Simulation summary

ZnSnF6 (space group No. 6), (100) biaxial strain, ε = +2%
functional: revPBE+D3
average electron effective mass: 0.48 m0

α-Cs3Sb2Cl9 (space group P321), -1.5% biaxial strain in the (11-20) plane
functional: BLYP
average electron effective mass: 1.03 m0

Y2Sc2AlN5 (space group No. 139)
functional: DFT (PBE)
remark: doubtful: the gap is so narrow that the bands may be inverted
average electron effective mass: 0.18 m0

AlB3P4 (space group P-43m), +3% uniaxial strain along [111]
functional: GFN1-xTB (tight binding)
average electron effective mass: 0.08 m0

t-ZrO2, at 8 GPa
functional: BLYP
average electron effective mass: 0.79 m0

Ti2Pt2GeSi (space group R3m), +2% biaxial strain in the (11-20) plane, other dimensions held
functional: DFT (PBEsol)
remark: doubtful
average electron effective mass: 0.55 m0

MgTiO3 (space group No. 99)
functional: SCAN
remark: doubtful
average electron effective mass: 1.02 m0

CdZnTe2 (space group No. 160), (0001) biaxial strain, ε = +1%
functional: GLLB-SC
average electron effective mass: 0.08 m0

SiC (space group No. 156), +2% uniaxial deformation along [0001]
functional: DFT (PBEsol)
average electron effective mass: 0.35 m0
expt.: unstrained SiC (α, P63mc): electron mass 0.6 m_e (averaged effective mass)

In5AlP6 (space group No. 115), -1.2% uniaxial deformation along [001]
functional: WC
average electron effective mass: 0.07 m0

BaSrZr2O6 (space group No. 225)
functional: vdW-DF
average electron effective mass: 0.50 m0

Pb4Sn2Sb2O13 (space group Imm2)
functional: optB88-vdW
average electron effective mass: 0.33 m0

GeSi5N8 (space group No. 6), sheared by +3.38% between the [001] and [010] axes
functional: GFN1-xTB (tight binding)
average electron effective mass: 0.89 m0

gamma-CuI (space group F-43m)
functional: DFT (PBE)
average electron effective mass: 0.15 m0
expt.: electron mass 0.3 m_e (γ, zincblende)

SrSn3O4 (space group No. 8)
functional: r2SCAN+rVV10
average electron effective mass: 1.25 m0

Ge3Hf3N8 (space group P-6)
functional: DFT (PBE)
average electron effective mass: 0.32 m0